Calculated properties

Within r2SCAN0, rhombohedral Sb2Te3 (R-3m) (on the r2SCAN+rVV10 structure) is found to have a calculated VBM–CBM gap of 1.0 eV. When it is measured, the band gap is 0.3 eV (300 K).